Calculated properties

FePd2Cu (P4/mmm, no. 123), +1.5% uniaxial strain along [001]
functional: DFT-PBEsol
N(E) within ~0.2 eV of E_F: 0.667 states/eV per atom
Fermi velocity averaged over the Fermi surface: 4.564 10⁵ m/s
spin polarisation near the Fermi level: -47.80 %
largest local spin magnetic moment μ_spin: 2.999 μB
elastic strain energy: 0.761 meV/atom
uniaxial stress (+ tensile, − compressive): 1.492 GPa

Cs2AuPbF6 (Fm-3m, no. 225)
functional: LAK
N(E) within ~0.2 eV of E_F: 0.177 states/eV per atom

ω-titanium, +1.2% uniaxial strain along [1-100]
functional: SG4
remark: doubtful: the average over energy may be far from the value at the Fermi level itself, and can even change the other way
N(E) within ~0.2 eV of E_F: 0.980 states/eV per atom

Ca4SbAs (P4/mmm)
functional: DFT-HSE06
N(E) within ~0.2 eV of E_F: 0.363 states/eV per atom
Hill shear modulus: 23.63 GPa
Young's modulus (Voigt–Reuss–Hill average): 59.06 GPa
C11: 69.16 GPa
C12: 34.62 GPa
C13: 14.27 GPa

Au2SbTe (P-6m2, no. 187), on the lattice of Cu2SbTe
functional: DFT-HSE06
N(E) within ~0.2 eV of E_F: 0.328 states/eV per atom

NbCoGa2 (P4/mmm, no. 123), -1% uniaxial strain along [100]
functional: r2SCAN+rVV10
N(E) within ~0.2 eV of E_F: 0.399 states/eV per atom
Fermi velocity averaged over the Fermi surface: 4.988 10⁵ m/s
spin polarisation near the Fermi level: -1.56 %
largest local spin magnetic moment μ_spin: 0.799 μB

ScZrTi2As2 (I4mm, no. 107), on the lattice of ScZrTi2Sb2
functional: WC
N(E) within ~0.2 eV of E_F: 0.889 states/eV per atom

ZnCo2Ga (Fm-3m, no. 225)
functional: TPSS
N(E) within ~0.2 eV of E_F: 0.492 states/eV per atom
Fermi velocity averaged over the Fermi surface: 4.236 10⁵ m/s